DFT results

With HSE06 hybrid DFT, we obtain for a Ru atom occupying a Hf lattice site (RuHf) in monoclinic hafnium oxide (charge +2, spin 1, about C1 symmetry, nucleus: Ru with 7 O at 1.85 to 2.13 Å, part of the defect and with the most spin) (remark: not checked against measurements) a CQ(¹⁰¹Ru) of 104 MHz and an EFG asymmetry parameter η of 0.20.

With r2SCAN+rVV10, we obtain for the (10-10)-oriented 180° domain wall in Al0.833Mg0.083Hf0.083N with the wurtzite structure (zigzag inversion domain boundary (IDB*), single random configuration of 216 sites) (remark: not checked against measurements) a σDW of 214 mJ/m².

With RPBE ΔSCF on r2SCAN+rVV10 geometries, we obtain for an F atom (bonded to Si; F-Si 1.61 Å) of intact adsorbed SiF4 on Mo(110) slab with a p(2×1) array of O adatoms in threefold-coordinated hollows (½ monolayer) (areal coverage of 0.89 per square nanometer) (remark: its lab check passed, but had no case like this; partly dissociated, with a bond stretched by over 18%; at best metastable, as a reacted form is lower) a BE(F 1s) relative to the Fermi edge with single-line experimental calibration of 685.44 eV.

With r2SCAN-D4//ωB97X-D3(BJ), we obtain for gaseous TiFCl (name: chlorofluorotitanium) (remark: the singlet is spin-contaminated, so the true gap is probably about twice this) a singlet energy relative to the triplet (without ZPE) of 0.44 eV.

With r2SCAN meta-GGA, we obtain for a Cu interstitial defect (Cu_i) in rhombohedral lithium niobate (R3c) a distance between Cu and its nearest neighbor O in the +5 charge state of 1.87 Å and a distance between Cu and its nearest neighbor O in the 0 charge state of 1.94 Å.

Calculations on the gas-phase reaction AsBr3 + NH3 → AsBr2(NH2) + HBr with transition-state theory on PBE0-D3(BJ) (remark: not checked against measurements; the saddle lies below the separated products; the barrier from the reactants' complex may be much higher) yield a log10 of the pseudo-first-order rate coefficient (s⁻¹) at 200 °C under 100 Pa of the co-reactant of -0.8, a log10 of the pseudo-first-order rate coefficient (s⁻¹) at 300 °C under 100 Pa of the co-reactant of -0.2 and a log10 of the pseudo-first-order rate coefficient (s⁻¹) at 400 °C under 100 Pa of the co-reactant of 0.3.

Calculations on a Pd atom occupying a Ge lattice site (PdGe) in zincblende GeSi (F-43m) (single-mode relaxation time approximation, ordered lattice, neutral defects, n_def = 1e20 cm⁻³, T = 300 K) with PBEsol (partly with r2SCAN force constants) + T-matrix and Boltzmann transport (remark: the same calculation in r2SCAN missed its lab check; rough, as its electronic state depends on the k-points; the real, disordered material conducts heat much less well; the force constants are rough) yield a frequency at which the cumulative κL reaches 50% of its total of 2.6 THz and a phonon MFP at 50% thermal conductivity accumulation of 72 nm.

With ωB97X-D3(BJ), we obtain for gaseous InMeF⁺ (singlet, cation of: fluoro(methyl)indium) a Hirshfeld atomic charge of In of 1.11 e, a Hirshfeld fragment charge of the CH3 ligand of 0.14 e and a Hirshfeld atomic charge of F of -0.26 e.